Computed values

compound & system & functional & W partial atomic charge (IAO) [e] & ⟨q_IAO⟩ of the F ligands [e] & IAO fragment charge of coordinated H2O [e] & IAO charge on the oxo ligand [e] & IAO charge on the hydroxide ligand [e] & most positive IAO partial charge among the hydrogen atoms [e] \\
\hline
[WOF3(OH)(H2O)]⁻ dissolved in water & distorted octahedron, spin multiplicity 2 & ωB97M-V/SMD//B3LYP-D4 with no outer waters & 2.00 & -0.63 & 0.12 & -0.71 & -0.51 & 0.431 \\